Computed values

* GaAl<sub>2</sub>N<sub>3</sub> in P3m1, #156, (0001)-plane biaxial strain: +1%: PET-OMat-S (machine-learned potential) κ<sub>l</sub>,avg (300 K) 107.6 W/mK, phonon thermal conductivity perpendicular to the c-axis at room temperature 126.9 W/mK, lattice thermal conductivity κ<sub>L</sub> along c at room temperature 68.94 W/mK, κ<sub>l</sub>,avg (300 K, no isotope scattering) 113.0 W/mK
* Sn2HfTe6 in C2/m: r²SCAN+rVV10 electronic density of states near the Fermi level (within about 0.2 eV) 0.420 states/eV per atom, polycrystalline shear modulus in the Voigt-Reuss-Hill approximation 11.85 GPa, aggregate Young's modulus Y (VRH) 30.80 GPa, Poisson's ratio (Hill) 0.299